Calculated properties

According to HSEsol, a (1 1 0)-oriented Nb2Mo2CN3 surface (#10) (thickness t = 10.2 Å) has a DOS within ~0.2 eV of EF of 0.311 states/eV per atom.
According to DFT-r2SCAN, Bi at the Sc position in NiAs-type ScTe (substitution level 1/18) has a ΔE_sub of 3.9 eV.
At the DFT-PBEsol level, the (100) surface of SrRhSn (P4/nmm) (11.2 Å film) shows a DOS within ~0.2 eV of EF of 0.628 states/eV per atom.
According to DFT-r2SCAN, a (1 1 0)-oriented surface of Ba-Pt-In compound BaPtIn2 (#63) (thickness t = 8.4 Å) has an E_surf of 0.8 J/m2.
According to DFT-PBEsol, Cd at the In position in Pd-Au-In compound PdAu3In (#15) (substitution level 1/6) has a DOS within ~0.4 eV of EF of 0.300 states/eV per atom.
According to r2SCAN+rVV10, I at the Se position (site 3 of 3) in Mo4Se3Te5 (#6) (substitution level 1/6) has a lattice parameter along the a axis of 6.015 Å, a unit cell dimension b of 3.472 Å, a c of 13.97 Å, an average bond length at the dopant site (3 nearest neighbors) of 2.767 Å and a lattice volume change on a per-atom basis of 1.112 %.
According to HISS, a (0 0 1)-oriented tetragonal scheelite LuNbO4 surface (thickness t = 5.4 Å) has a computed minimum direct energy gap of 6.753 eV.
At the r2SCAN+D3(BJ) level, Mo substituting for Sr in infinite-layer SrCuO2 (P4/mmm) (1 in 8) (remark: doubtful) shows a ΔE_sub of 2.9 eV.